Fe2NiPt3 (No. 65) by r2SCAN meta-GGA → electronic density of states at the Fermi level N(EF) 0.73 per eV per atom
ordered Ga0.4Al0.6 (No. 166) by r2SCAN meta-GGA → electronic density of states at the Fermi level N(EF) 0.40 per eV per atom